{"compound": "α-cristobalite SiO2(101) with 4.9 single silanols per nm²", "system": "etch step (*O)3SiF + H2O(g) → (*O)2SiF(OH) + *OH (H2O breaking the Si-O back bond; biaxially strained by +2%), 1.70 nm² cell", "method": "HSE06-D3(BJ)//r2SCAN+rVV10 with a CCSD(T) cluster correction", "remark": "not checked against measurements", "E_ads of the reactant (negative if bound) [eV]": -0.67, "ΔE (separated reactants → product) [eV]": 0.40}
{"compound": "Ge(110) with a single fluorine atom chemisorbed on each first-layer germanium atom", "system": "etch step (*Ge)GeF3 + HF(g) → *GeH + GeF4(g) (HF breaking the last Ge-Ge back bond; once the site has reacted with 2 F2), lateral cell size: 1.36 nm²", "method": "rev-vdW-DF2//r2SCAN+rVV10", "remark": "not checked against measurements", "E_ads of the reactant (negative if bound) [eV]": -0.20}